DFT results

- SrCuO2 in Cmcm: HISS density of states within about 0.4 eV of the Fermi energy 0.111 states/eV per atom
- cubic WV6Ge in Pm-3, neutral tungsten-on-vanadium antisite defect (W_V), supercell size: 32 atoms: HSE06 hybrid DFT density of states within about 0.4 eV of the Fermi energy 0.580 states/eV per atom
- monoclinic La5Mg6Sr in C2/m, neutral vacancy on the magnesium sublattice (VMg) (next to 6 La, 6 Mg and 2 Sr), supercell size: 24 atoms: r2SCAN meta-GGA density of states within about 0.4 eV of the Fermi energy 1.055 states/eV per atom
- cubic Al16Rh7Ti6 in Fm-3m: BEEF-vdW density of states within about 0.4 eV of the Fermi energy 0.581 states/eV per atom
- tetragonal Ni9Ge2As in P4/mmm, silicon-for-germanium substitution (SiGe), 1 of 8 replaced: DFT (PBEsol) (remark: doubtful: the average over energy may be far from the value at the Fermi level itself, and can even change the other way) density of states within about 0.4 eV of the Fermi energy 0.643 states/eV per atom
- tetragonal Pd6CoMg in P4/mmm: HSE06 hybrid DFT density of states within about 0.4 eV of the Fermi energy 0.516 states/eV per atom, near-EF spin polarization -41.14 %, largest on-site spin moment 2.554 μ_B
- Hf3Ge2 in P4/mbm, Na substituting for Hf (4-fold site), 1 in 18: r2SCAN meta-GGA density of states within about 0.4 eV of the Fermi energy 0.537 states/eV per atom
- tetragonal TiScO in P4/nmm, neutral vacancy on the oxygen sublattice (VO), supercell size: 24 atoms: v2-sregTM density of states within about 0.4 eV of the Fermi energy 0.815 states/eV per atom
- triclinic Al5Ga4Zn in P-1, silicon-for-gallium substitution (SiGa) (site 2 of 2), 1 of 20 replaced: DFT (PBEsol) density of states within about 0.4 eV of the Fermi energy 0.367 states/eV per atom
- vacancy-ordered double perovskite RuK2Br6: SCAN+rVV10 density of states within about 0.4 eV of the Fermi energy 0.406 states/eV per atom, near-EF spin polarization -99.49 %, largest on-site spin moment 1.418 μ_B
- orthorhombic Al2NiCo3Ir2 in Pmmm: HSE06 hybrid DFT density of states within about 0.4 eV of the Fermi energy 0.268 states/eV per atom, near-EF spin polarization -25.49 %, largest on-site spin moment 2.052 μ_B
- rhombohedral YLaP2 in R-3m, neutral vacancy on the yttrium sublattice (VY), supercell size: 28 atoms: HSE06 hybrid DFT density of states within about 0.4 eV of the Fermi energy 0.361 states/eV per atom